DFT results

compound  symmetry  theory  remark  result
CuRuNb2  #225  PET-OMat-S (machine-learned potential)  without LO-TO splitting  highest zone-center phonon frequency 173 cm⁻¹
ZnMgCsBO3Br2  #146  mBEEF  -  formation energy -2.3 eV per atom